{"formula": "NaMnSi2O6 clinopyroxene", "case": "V_{Mn}[0] center, supercell size: 40 atoms", "xc": "GGA-PBEsol", "net spin moment of the cell [μB]": 9, "largest spin moment on one atom [μB]": 2.479}
{"formula": "ZrRuRhGa", "sg": "F-43m, No. 216", "case": "(110) slab, slab thickness = 8.8 Å", "xc": "rev-vdW-DF2", "density of states within about 0.2 eV of the Fermi level [states/eV per atom]": 0.482}